DFT results

| crystal | system | functional | remark | largest recoil energy imparted to any one titanium atom of the target [eV] | largest recoil energy imparted to any one nitrogen atom of the target [eV] |
|---|---|---|---|---|---|
| (100) face of TiN with no adsorbed species | one impact of a neutral 5 eV O atom, incident along the normal, aimed at a point 0.1 Å from the highest Ti atom, on a line that passes 0.10 Å from Ti 0.2 Å below the top and 0.10 Å from N 2.2 Å below the top, slab at 0 K | r²SCAN molecular dynamics | the total energy wasn't well conserved; one trajectory, not a mean | 2.97 | 0.21 |